Calculated properties

Formula, Space group, System, Theory, Remark, Result
ZrTaCo4, F-43m, -, BEEF-vdW, -, formation energy -0.2 eV/atom
CdZn₂Te₃, #20, "neutral cadmium-on-zinc antisite (Cd_Zn) (site 1 of 2), 24-atom cell, chemical potentials of the pure elements", r²SCAN, -, formation energy E_f 0.1 eV
MgW₄Ir₅, #123, "substitutional manganese impurity at the tungsten site (Mn_W) (site 1 of 2), 1 in every 16 substituted", PBEsol, doubtful, net spin magnetization integrated over the cell 0.970 μ_B
NiSnSb2, P3m1, "(11-20) surface, 8.2 Å film", BLYP, -, calculated E_gap 0.0 eV
Sc3Rh2Ag, P4/mmm, "(110) surface, 9.0 Å film", r²SCAN, -, vacuum work function 3.8 eV
(001)-oriented WMo₆ surface, #139, 11.0 Å thick, EAM (force field), -, specific surface energy 2.5 J/m2
Ba₂CoSi₂O₇, #15, -, r2SCAN+rVV10, -, largest local spin magnetic moment μ_spin 2.542 μ_B
Mg₂Pb₅S₇, #12, "neutral interstitial sulfur (Sᵢ), 42-atom cell, chemical potentials of the pure elements", LDA, doubtful: it includes the strain energy of another functional's geometry, formation energy E_f 0.9 eV
WCu₄Al₃, -, "(110) surface slab, ≈8 Å thick, Al → Pt substitution at the outermost Al sites", r²SCAN, -, DOS near E_F (about ±0.2 eV) 0.453 states/eV per atom
ordered Mg₀.₄Zn₀.₆S, #44, -, r2SCAN+D4, -, V/N 21 Å3/atom
(100)-oriented YAgSi surface, #62, 14.1 Å thick, WC, doubtful: it includes the strain energy of another functional's geometry, specific surface energy 1.6 J/m2
(110)-oriented Nb₂CrMn surface, #225, 8.6 Å thick, MGGAC, -, net magnetization 0.6 Bohr magnetons per atom
RaGa2Br6, R3, "sheet, 1 layer", r2SCAN+D3(BJ)+SOC, -, average electron effective mass 1.12 m_0
(110)-oriented MoNi₂Cu surface, #123, 7.3 Å thick, PBEsol, -, vacuum work function 4.7 eV
LaPd₈In₂, #2, "substitutional nickel impurity at the palladium site (Ni_Pd) (site 4 of 4), 1 in every 24 substituted", r²SCAN, -, ΔE_sub 1.1 eV
Ge₆Si₅C, #6, -, r²SCAN, -, DOS near E_F (about ±0.4 eV) 0.054 states/eV per atom
La₂Pd₂Pb, #127, "substitutional aluminum impurity at the lead site (Al_Pb), 1 in every 6 substituted", r2SCAN+SOC, doubtful: it includes the strain energy of another functional's geometry, ΔE_sub 0.5 eV
(101)-oriented Ti₄Fe₅Ga surface, #123, 5.7 Å thick, r²SCAN, doubtful, vacuum work function 3.7 eV
Sn9Ge3Si8, C2, -, r²SCAN, -, V/N 27 Å3/atom
Heusler Co₂MnGa, #225, "substitutional silicon impurity at the manganese site (Si_Mn), 1 in every 8 substituted", r²SCAN, -, DOS near E_F (about ±0.4 eV) 0.740 states/eV per atom; spin polarization around the Fermi energy 6.08 %; net spin magnetization integrated over the cell 33.14 μ_B; largest local spin magnetic moment μ_spin 3.172 μ_B
Sn₃PtS₅Te₃, #8, "neutral vacancy on the tin sublattice (V_Sn) (site 3 of 3), calculated in a cell of 24 atoms", HSE06+D3(BJ), -, DOS near E_F (about ±0.4 eV) 0.133 states/eV per atom
(100)-oriented Ba₂MnO₄ surface, #139, 9.8 Å thick, r2SCAN+rVV10, not the ground state, specific surface energy 1.2 J/m2
Sr2Pt3Sn, R-3m, "La substituting for Sr, 1 in 8", vdW-DF2, doubtful: it includes the strain energy of another functional's geometry, ΔE_sub 0.0 eV
(100)-oriented Sr₄SbTe₂Cl surface, #139, 6.5 Å thick, PBEsol+D3(BJ), -, calculated E_gap 1.7 eV
LaMnGe, #129, "neutral manganese-on-lanthanum antisite (Mn_La), 24-atom cell, chemical potentials of the pure elements", PBEsol, -, formation energy E_f 2.1 eV
NbMoCo4, P-3m1, "(10-10) surface, 12.1 Å film", r²SCAN, doubtful, net magnetization 1.0 Bohr magnetons per atom
Ti4N, Pm-3m, "neutral N vacancy, 35-atom cell", r²SCAN, -, DOS near E_F (about ±0.4 eV) 0.981 states/eV per atom
(110)-oriented ZrTi₂Fe₃ surface, #123, 6.3 Å thick, PBEsol, -, specific surface energy 2.5 J/m2
BaMgGa, #129, "substitutional indium impurity at the magnesium site (In_Mg), 1 in every 8 substituted", HSE06, doubtful: it includes the strain energy of another functional's geometry, ΔE_sub -0.7 eV
ordered NiSe₁.₅S₀.₅, -, nanosheet, HISS, -, ionization energy 5.6 eV
MgZr₂In, #123, "substitutional zinc impurity at the magnesium site (Zn_Mg), 1 in every 8 substituted", PBEsol, -, DOS near E_F (about ±0.4 eV) 0.814 states/eV per atom
Bi₂Si₃O₉, #176, "substitutional mercury impurity at the bismuth site (Hg_Bi), 1 in every 4 substituted", MS0, doubtful: it includes the strain energy of another functional's geometry, ΔE_sub 4.5 eV